First-principles data

selenium (space group P3121), substitutional chlorine atom, 1-in-27 doping, with -0.8% equibiaxial strain parallel to (0001) / HSE03 (remark: doubtful: the step to a band edge, which was taken from another method's bands, may not hold here) / calculated energy gap between occupied and unoccupied states 0.000 eV